First-principles data

1. BaIr2P2 (space group C2/c): DFT-r2SCAN formation energy -1.01 eV/atom